Crystal; Case; Theory; Remark; Result
the reaction SiH3N(CH3)2* → SiH2N(CH3)2* + H* on Si-terminated tetragonal WSi2(112) precovered with 4.0 N(CH3)2 per nm²; 1.24 nm² cell; harmonic transition-state theory on optB88-vdW//rev-vdW-DF2; "the same calculation in rev-vdW-DF2 missed its lab check on clean surfaces' barriers; may be too fast, as any rise to the separated fragments isn't counted"; "log₁₀ of the forward rate constant kf (s⁻¹) at 200 °C -2.8; log₁₀ of the forward rate constant kf (s⁻¹) at 300 °C -0.3; log₁₀ of the forward rate constant kf (s⁻¹) at 400 °C 1.4; common logarithm of the reaction probability per surface collision from the gas phase at 300 °C, layer blocking not included -12.5"
O in place of N at the 180° domain wall on (11-20) in wurtzite GaN; the armchair inversion boundary, charge +1, one defect per 114 Å² of wall; r2SCAN+rVV10; "not checked against measurements; uncorrected for its images' field, which can attract the wall"; "defect binding energy at the domain wall, where positive values favour binding 0.168 eV; absolute energy difference between the two domains 0.000 eV"